Computed values

Crystal	System	Method	Remark	Result
amorphous InGaZnO4 cooled from the melt at 3 K/ps	Zn atom (bonded to 4 O; 2.71 Å from the defect) at an O vacancy (charge +2; the missing O was bonded to 1 Ga and 2 Zn; nearest metals Ga at 2.0 Å, Zn at 2.1 Å, Zn at 2.7 Å, Ga at 3.1 Å and Ga at 3.1 Å)	HSE06 on r²SCAN geometries	such values missed their lab check; a learned potential made the glass; the structure isn't a minimum in HSE06; includes a lasting rearrangement of the glass	⁶⁷Zn NQCC (C_Q) 33.6 MHz
non-crystalline In-Zn oxide of metal composition In:Zn = 1:2	O atom (bonded to 2 In and 2 Zn at 2.07 to 2.17 Å), pristine structure from quench run 1	r²SCAN with semicore states	such values missed their lab check; a learned potential made the glass	¹⁷O quadrupolar coupling constant C_Q 1.78 MHz
gas-phase reaction Co(CO)2(NO)(NH3) → Co(CO)2(NO) + NH3	-	ωB97M(2)//PBE0-D3(BJ)	this method missed its lab check	ΔH_diss(298 K) of the bond 127.5 kJ/mol
bare Ru(0001) slab	reaction HfCp(NMe2)3 → Hf(C5H5)(NMe2)2* + NMe2* (HfCp(NMe2)3 = (cyclopentadienyl)tris(dimethylamido)hafnium) at a full inhibitor layer of acetic acid (bound by AcOH → C2H3O2* + ½ H2; 7.6 per nm²), less one molecule per cell,, 1.57 nm² supercell	rev-vdW-DF2//r²SCAN+rVV10	not checked against measurements; from a constrained structure, not a true saddle	ETS relative to the separated reactants 3.95 eV; activation energy from the adsorbed state 4.49 eV; inhibitor-induced shift in transition-state energy (inhibited minus uninhibited surface, each at its best site) 5.73 eV
gas-phase reaction CH3CH2OH + cyclo[OSiH2OSiH2] → CH3CH2OSiH2OSiH2OH	second reactant: a molecular model of a siloxane ring of two Si; surface modeled: silica	CCSD(T)//ωB97X-D3(BJ)	not checked against measurements	activation enthalpy ΔH‡ at 298 K for the singlet pathway from isolated reactants 23.3 kJ/mol
V_O near the SiO2/4H-SiC interface, polar (0001) and (000-1) faces	0.9 Å from interface 1 on the amorphous SiO2 side, Si-face (0001) 4H-SiC/SiO2 interface, bonded to 2 Si atoms	HISS	one site in one model; a metastable level in HSE06; the same calculation in HSE06 missed its lab check	Fermi level above the 4H-SiC VBM at which charge states +2 and +1 have equal formation energy 1.29 eV; Fermi level above the 4H-SiC VBM at which charge states +1 and 0 have equal formation energy 0.06 eV
Σ35 (513)[11-2] symmetric tilt grain boundary in fcc Ag	-	PBEsol	the same calculation in r2SCAN missed its lab check	GB energy 0.548 J/m2
one Y atom on free-standing graphene with a divacancy whose 4 rim atoms are replaced by N	at the transition state for passing through	r²SCAN+rVV10	-	distance from the sheet's mid-plane 0.05 Å; QB(Y) 2.17 e; Hirshfeld spin population of Y, N↑ − N↓ 0.00 Bohr magnetons; net magnetic moment (spin) 0 Bohr magnetons; nearest-neighbour Y–N distance 2.13 Å; nearest-neighbour Y–C distance 2.62 Å